{"compound": "NbV3Te8", "space_group": "R-3m", "system": "sheet, 2 layers", "method": "r²SCAN+D3(BJ)", "cleavage energy [J/m²]": 0.31}
{"compound": "MnSeF", "space_group": "P3m1", "system": "free-standing 2D crystal, 4L", "method": "r²SCAN+rVV10", "cleavage energy [J/m²]": 0.32}